formula  symmetry  system  functional  remark  result
trigonal Pd$_{4}$Co$_{7}$Fe  P3m1  -  vdW-DF-cx  -  density of states within about 0.4 eV of the Fermi level 1.086 states/eV per atom; spin polarisation near the Fermi level -54.05 %; largest spin moment on one atom 2.484 μB
cubic AlIrSc$_{2}$  Fm$\bar{3}$m  neutral Al vacancy (V$_\text{Al}$), 32-atom simulation cell, with respect to the elemental phases  hybrid DFT (HSE06)  doubtful: it includes the strain energy of another functional's geometry  defect formation energy 0.75 eV
hexagonal AlPtZr  P$\bar{6}$2c  Ir incorporated on the Pt sublattice (Ir$_\text{Pt}$) (next to 6 Al and 3 Zr), sublattice concentration 1/12  DFT (r2SCAN)  -  density of states within about 0.4 eV of the Fermi level 0.467 states/eV per atom
monoclinic W$_{4}$Ta$_{2}$Ti(001)  C2/m  14.2 Å slab  optPBE-vdW  -  calculated band gap 0.00 eV
hexagonal InLaSr  P6$_{3}$/mmc  -  DFT (r2SCAN)  -  lattice constant a 5.700 Å; lattice constant c 7.398 Å; density 5.447 g/cm³; mean distance to the nearest neighbour 3.427 Å; shortest distance between two atoms 3.291 Å
tetragonal Mo$_{8}$VTi$_{15}$Zr$_{8}$  I4mm  -  DFT-PBEsol  -  density of states within about 0.4 eV of the Fermi level 1.411 states/eV per atom
orthorhombic Zr$_{6}$NO$_{2}$(001)  Pnnm  9.7 Å slab  hybrid DFT (HSE06)  -  density of states within about 0.2 eV of the Fermi level 0.517 states/eV per atom
TiBi2  I4/mcm  (101) surface, 11.2 Å film  DFT-PBEsol  -  density of states within about 0.2 eV of the Fermi level 0.724 states/eV per atom